DFT results

Q: What does r2SCAN give for a Se-on-C substitution (SeC) in C1 N1 Ta1 W1 (space group No. 25) (1 out of 8)?
A: The density of states within about 0.4 eV of the Fermi level is 0.123 states/eV per atom.

Q: What does PBE+D3(BJ) give for S2 Se2 Ta1 W1 (space group No. 156)?
A: The density of states within about 0.4 eV of the Fermi level is 0.357 states/eV per atom.